First-principles data

1. NaSnH in P21/m: HSE06 mean bond length between the Na site and its 3 nearest neighbours 2.496 Å